{"formula": "cubic Hf4BN3", "sg": "Pm-3m, #221", "xc": "r2SCAN", "calculated VBM–CBM gap [eV]": 0.0}